Calculated properties

Crystal  Symmetry  Theory  Electronic specific heat coefficient γ [mJ/(mol K²)]
cubic Zr<sub>6</sub>PbBi  Pm-3, no. 200  PBEsol with the coupling to phonons  61.24